DFT results

HgBeSe2 [I-42d] by r2SCAN -> bulk modulus B 63 GPa
CoCuIrTa [F-43m] by r2SCAN -> volume per atom 14 Å^3/atom
In2NZr4 [I41/amd] by r2SCAN -> volume per atom 20 Å^3/atom
Br2Cr2SSe [Pmm2] by r2SCAN+rVV10 -> average Bader volume per Cr atom 10.1 Å3, average Bader volume per Se atom 25.6 Å3, average Bader volume per S atom 24.2 Å3, average Bader volume per Br atom 33.7 Å3
Bi3Cs3Se8U [R-3m] by r2SCAN+rVV10 -> magnetic moment 0.0 μB/atom
BaCo2S3 [Cmcm] by r2SCAN -> energy above the convex hull 55 meV per atom, cohesive energy 4.49 eV atom⁻¹, density ρ 4.40 g/cc
TmCrO3 [Pnma] by r2SCAN+U -> density-of-states mass of conduction electrons 4.1 m_e, conduction band effective density of states Nc at 300 K 2.1e+20 cm^-3, ΔE to next CB (same spin) 0.00 eV, hole effective mass mp* 3.8 m_e, valence-band density-of-states effective mass 8.7 m_e, effective DOS Nv (T = 300 K) 6.4e+20 cm^-3
Pd2PtSn4 [R-3m] by r2SCAN -> Pd 4d projected DOS at the Fermi level (states/eV per Pd atom) 0.18, Pt 5d projected DOS at the Fermi level (states/eV per Pt atom) 0.22, Sn 5s projected DOS at the Fermi level (states/eV per Sn atom) 0.075, Sn 5p projected DOS at the Fermi level (states/eV per Sn atom) 0.31